Calculated properties

[ωB97M-V/SMD//B3LYP-D4 with no outer waters] [Cu(C2H3O2)3(H2O)2]− in water, square pyramidal, doublet, ligand bound by 3 carboxyl O; ligand, in any protonation state: acetate: IAO-derived charge on the copper atom = 1.39 e, mean intrinsic atomic orbital charge per acetate ligand = -0.75 e, mean IAO partial charge on the H₂O ligands = -0.07 e, max q_IAO(H) = 0.409 e, atomic spin population of copper = 0.75